Simulation summary

Crystal, Space group, Method, Magnetic moment [μB per atom]
BaPo, Fm-3m, HSE06, 0.0